Computed values

r²SCAN+rVV10 gives Bi1 P1 Si1 (No. 7) a phosphorus electric field gradient (V_zz) of -4.21 ×10²¹ V/m² and a (V_xx − V_yy)/V_zz at the P site of 0.09.

r2SCAN gives Sc2MgMnC (P4/mmm) a scandium electric field gradient (V_zz) of -8.35 ×10²¹ V/m², a (V_xx − V_yy)/V_zz at the Sc site of 0.20, a Sc quadrupolar coupling magnitude of 44.4 MHz, a highest zero-field quadrupole resonance frequency of the Sc nuclei of 9.48 MHz, a magnesium electric field gradient (V_zz) of -0.32 ×10²¹ V/m² and a (V_xx − V_yy)/V_zz at the Mg site of 0.00.

r2SCAN gives Ag1 In2 Mg2 (No. 38) a silver electric field gradient (V_zz) of 6.06 ×10²¹ V/m² and a (V_xx − V_yy)/V_zz at the Ag site of 0.28.

r2SCAN gives Al2 S4 Zn1 (No. 121) a zinc electric field gradient (V_zz) of -1.77 ×10²¹ V/m², a (V_xx − V_yy)/V_zz at the Zn site of 0.00, a Zn quadrupolar coupling magnitude of 5.23 MHz, a highest zero-field quadrupole resonance frequency of the Zn nuclei of 1.57 MHz, an aluminum electric field gradient (V_zz) of 0.35 ×10²¹ V/m² and a (V_xx − V_yy)/V_zz at the Al site of 0.00.

r2SCAN gives Fe3 Ge1 N1 (No. 115) a germanium electric field gradient (V_zz) of 0.55 ×10²¹ V/m², a (V_xx − V_yy)/V_zz at the Ge site of 0.00, a Ge quadrupolar coupling magnitude of 2.62 MHz, a highest zero-field quadrupole resonance frequency of the Ge nuclei of 0.436 MHz, a nitrogen electric field gradient (V_zz) of -0.09 ×10²¹ V/m² and a (V_xx − V_yy)/V_zz at the N site of 0.00.

r2SCAN predicts that Ba1 C1 F2 O3 Zn1 (No. 176) has a barium electric field gradient (V_zz) of 3.72 ×10²¹ V/m², a (V_xx − V_yy)/V_zz at the Ba site of 0.00, a Ba quadrupolar coupling magnitude of 21.2 MHz, a highest zero-field quadrupole resonance frequency of the Ba nuclei of 10.6 MHz, a zinc electric field gradient (V_zz) of -2.49 ×10²¹ V/m² and a (V_xx − V_yy)/V_zz at the Zn site of 0.00.

r2SCAN gives CsMgCl₃·6H₂O (No. 15) a cesium electric field gradient (V_zz) of 1.22 ×10²¹ V/m², a (V_xx − V_yy)/V_zz at the Cs site of 0.48, a Cs quadrupolar coupling magnitude of 0.101 MHz, a highest zero-field quadrupole resonance frequency of the Cs nuclei of 0.021 MHz, a magnesium electric field gradient (V_zz) of 0.34 ×10²¹ V/m² and a (V_xx − V_yy)/V_zz at the Mg site of 0.78.

r2SCAN predicts that EuIn2 (P63/mmc) has a europium electric field gradient (V_zz) of -1.04 ×10²¹ V/m², a (V_xx − V_yy)/V_zz at the Eu site of 0.00, a Eu quadrupolar coupling magnitude of 22.7 MHz, a highest zero-field quadrupole resonance frequency of the Eu nuclei of 6.81 MHz, an indium electric field gradient (V_zz) of 4.44 ×10²¹ V/m² and a (V_xx − V_yy)/V_zz at the In site of 0.00.